DFT results

Ru(CH3)F4* + H* -> RuF4* + CH4* on Ru (0001) by rev-vdW-DF2 (remark: this method missed its lab check) => activation energy relative to the separately adsorbed reactants 1.38 eV
BN_ads on iridium (211) by rev-vdW-DF2 (remark: this method missed its lab check) => E_f [BH3(g)/NH3(g)/H2(g) reference] -2.01 eV
low quartz (silica), silicon-site carbon next to an oxygen interstitial, charge +1, spin 1/2, about C1 symmetry, nucleus: Si with 4 O at 1.59 to 1.71 Å, 2.44 Å from the atom with the most spin by r2SCAN on HSE06 geometries => Voronoi atomic spin population ρ 0.004 electrons
alpha-alumina (R-3c, no. 167), interstitial carbon, charge state +4, free-carrier scattering neglected, defect concentration 1 × 10²⁰ cm⁻³, directionally averaged by r2SCAN + T-matrix and Boltzmann transport (remark: this method missed its lab check on dopants that give free carriers; the defect's scattering is probably a little low) => lattice thermal conductivity κ_L at room temperature with the defect modeled as a massless force-constant perturbation 29.2 W/m·K
the aqueous half-reaction [RuF3(H2O)3] + e⁻ ⇌ [RuF3(H2O)3]⁻ by LC-ωPBE-D3(BJ)/SMD//B3LYP-D4 with no outer waters and a literature proton hydration energy (remark: the same calculation in ωB97M-V/SMD missed its lab check; the method's mean absolute error on like measurements is 0.44 V) => standard-state reduction potential referenced to SHE -0.95 V
In-Ga-Zn oxide (amorphous, 2:2:1 metal atomic ratio), O atom (bonded to 1 In, 1 Ga and 2 Zn; 3.31 Å from the defect) at interstitial H (charge -1; as H on metal; nearest metals Zn at 1.6 Å, In at 1.9 Å, In at 3.0 Å, Zn at 3.3 Å and Zn at 3.3 Å) by HSE06 on r2SCAN geometries (remark: such values missed their lab check; a learned potential made the glass; usually not the lowest form at this charge; includes a lasting rearrangement of the glass) => C_Q (e²qQ/h) of ¹⁷O 2.55 MHz
insertion reaction SiH4 + GeH2 → GeH3SiH3 in the gas phase by ωB97X-D3(BJ) => Si···H separation in the product after cleavage of this bond 3.24 angstrom, Mayer bond index for the cleaved Si-H bond in the product 0.00, newly formed Si–Ge bond distance in the product 2.36 angstrom, Mayer bond order of the product's new silicon–germanium bond 0.96, newly formed Ge–H bond distance in the product 1.54 angstrom, Mayer bond order of the product's new germanium–hydrogen bond 0.96
elementary step SiHOCH(CH2N(CH3)2)(CH3)* → dmap* + SiH* on NiSi(111) with Ni/Si termination, dmap: 1-dimethylamino-2-propoxide by optB88-vdW//rev-vdW-DF2 (remark: the same calculation in rev-vdW-DF2 missed its lab check; the surface itself rearranges; the saddle has no imaginary mode on a rigid slab; the barrier may be too low, as DFT didn't follow the whole path) => activation energy (E_a) relative to the adsorbed reactant state 0.01 eV
clean rutile TiO2(110) surface, reaction Ti* + Hhfac(g) → Ti(hfac)* + H* (on O) at a top Ti atom (originally bonded to 5 O), 1.15 nm² supercell by HSE06-D3(BJ)//r2SCAN+rVV10 (remark: not checked against measurements; sensitive to the slab's thickness) => ΔE_rxn for the ligand-uptake step -2.19 eV
a-InGaZnO4 (low density, 5.53 g/cc), Zn atom (neighbours O at 1.99, 2.00, 2.09, 2.11 and 2.11 Å; nearest metal Zn at 3.01 Å; 6.3 Å from the defect) at an O vacancy (charge +1; the missing O was bonded to 3 In and 1 Ga; nearest metals Ga at 2.2 Å, In at 2.3 Å, In at 2.4 Å, In at 2.8 Å and In at 3.0 Å) by HSE06 on r2SCAN geometries (remark: not checked against measurements; a learned potential made the glass; the isotropic part lacks core polarization; this form is never the stable one in HSE06) => A_iso(⁶⁷Zn) 7.2 MHz, smallest-magnitude principal value of the ⁶⁷Zn hyperfine tensor 5.6 MHz, intermediate-magnitude principal value of the ⁶⁷Zn hyperfine tensor 6.7 MHz, ⁶⁷Zn HFC tensor principal value of greatest magnitude 9.4 MHz
gaseous HCS⁺, singlet, cation of: thioformyl radical by ωB97X-D3(BJ) => energy of zero-point vibrations 0.402 eV
parallel-plate capacitor of wurtzite-type AlN(0001) with both Rh(110) plates grounded, single-domain film of 8 cation layers, abrupt interfaces, fcc-Rh coherently strained to the film by PBEsol with a finer k-mesh on r2SCAN+rVV10 geometries (remark: the same calculation in r2SCAN+rVV10 missed its lab check; includes any change in the interface's bonding) => change in electron Schottky barrier height on polarization reversal (P away from minus toward the electrode) 0.93 eV
hydroxylated m-ZrO2(-111), bridging OH coverage 4.5 nm⁻², reaction O-H* + Hf(NO3)4 → O-Hf(NO3)3* + HNO3, 1.33 nm² slab cell, gas phase at 10 Pa by transition-state theory on HSE06-D3(BJ)//r2SCAN+rVV10 (remark: r2SCAN+rVV10 missed its lab check on sticking probabilities; a higher saddle may lie on the way; a lower path may exist; includes a rearrangement of the surface; the adsorbed molecule has a nearly broken bond; the saddle may be that of another motion) => Arrhenius activation energy of the reaction from the adsorbed state at 250 °C 1.78 eV, decadic logarithm of the rate coefficient in s⁻¹ for reaction out of the adsorbed state at 250 °C -3.9
clean W(110), reaction Ru(acac)2(CO)2 → C12H13O6Ru* + H* (by C-H scission; Ru(acac)2(CO)2 = bis(acetylacetonato)dicarbonylruthenium), surface cell area 1.48 nm² by RPBE//r2SCAN+rVV10 (remark: r2SCAN+rVV10 missed its lab check on barriers; a lower path may exist) => transition-state energy relative to the separated reactants -0.33 eV
Σ11 (110) twist grain boundary in fcc Al by DFT (PBEsol) (remark: the same calculation in r2SCAN missed its lab check) => grain boundary energy per unit area 0.578 J/m2
added lithium atom in borosilicate glass with B:Si = 4:15, in the 0 charge state, mean over the most stable site of each cell by DD-PBE0 on r2SCAN geometries (remark: not checked against measurements; the glass is a bond-switching model; charge or spin leaves the guest in some cells) => E_sol vs. isolated Li atom -0.72 eV
SiO2/Si0.75Ge0.25(110) stack with the Si0.75Ge0.25 coherently strained to silicon, Si atom (bonded to 1 H at 1.48 Å and 3 Si at 2.34 to 2.35 Å; 0.7 Å into the Si0.75Ge0.25 from the interface) in a stack by HSE06 ΔSCF (remark: atoms' shifts narrowly missed their lab check; one small model of the interface; the frozen core made Si's shifts 12% too large in test molecules) => Si 2p binding energy shift relative to the average inside the Si0.75Ge0.25 layer -0.18 eV
an isolated pair of neutral Nb and Tl atoms, lowest electronic state found, spin-unrestricted by scalar-relativistic r2SCAN => spin-squared expectation value ⟨S²⟩ at 2.4 Å 12.01, spin-squared expectation value ⟨S²⟩ at 2.6 Å 12.01
H interstitial in amorphous In-Ga-Zn-O (In:Ga:Zn = 10:1:1), charge state -1, H forms a hydroxyl on an O with three In neighbours (2.17, 2.20, 2.31 Å), nearest other O 2.51 Å from H by r2SCAN meta-GGA (remark: a learned potential made the glass; this method's wavenumbers just missed their lab check) => harmonic vibrational frequency of the O-H stretch 3645 1/cm, O–H bond distance 0.971 angstrom, Q_B(H) 0.57 e
gas-phase dissociative electron attachment e⁻ + Nb(NtBu)(NEt2) → Nb(NEt2)⁻ + NtBu by ωB97M-V//ωB97X-D3(BJ) (remark: not checked against measurements; a ground state's spin is unsure) => E_th (thermochemical, 0 K) 4.46 eV
diamond cubic Si (Fd-3m), Mo on Si's site, charge 0, spin 1, about Td symmetry, nucleus: Si with 4 Si at 2.35 to 2.36 Å, 3.89 Å from the atom with the most spin, mean of 12 alike by r2SCAN on HSE06 geometries (remark: the isotropic part lacks core polarization) => ²⁹Si isotropic hyperfine coupling constant -16.3 MHz, b(²⁹Si) (A∥ = a + 2b) -1.14 MHz
clean AlAs(110) surface, reaction In (adatom) + Al (top layer) → In (top layer) + Al (adatom) (incorporation of an adatom), 1.36 nm² supercell by r2SCAN+rVV10 => average In adatom–substrate bond length 3.06 angstrom, mean In-host bond distance (In in the surface layer) 2.60 angstrom
In-Ga-Zn oxide (amorphous, 1:1:2 metal atomic ratio), O atom (bonded to 1 In and 3 Zn; 3.68 Å from the defect) at interstitial H (charge -1; as a hydroxyl; nearest metals Zn at 2.3 Å, In at 2.5 Å, In at 2.8 Å, Zn at 2.8 Å and Ga at 3.1 Å) by HSE06 on r2SCAN geometries (remark: such values missed their lab check; a learned potential made the glass; it may ionize in a larger cell; metals trap two of the electrons, and in HSE06 such forms are almost never as stable as charge +1; includes a lasting rearrangement of the glass; the sign means little, as η is near 1) => C_Q (e²qQ/h) of ¹⁷O -1.50 MHz
V_O near the Si4O5N2/Si(001) interface, 0.3 Å into the amorphous Si4O5N2 from interface 1, total charge 0, reaction: Si-Si + HF → Si-F + H-Si by r2SCAN + harmonic transition-state theory (remark: one path at one site in one model; the reactants have a lower arrangement; only H's modes are counted; no tunnelling; not checked against measurements) => factor by which the forward reaction is faster with hydrogen than with deuterium at 125 °C 3.3, factor by which the forward reaction is faster with hydrogen than with deuterium at 400 °C 2.2